First-principles data

DFT-PBEsol predicts that S at the asymmetric 52.2° grain boundary (3 -4 0)/(2 -11 10) (Σ75) in fcc Rh (lowest arrangement found, 3.69 solute atoms per nm²) (remark: not checked against measurements) has a segregation energy from its most stable site in bulk Rh (negative if bound) (mean per solute atom) of -2.33 eV.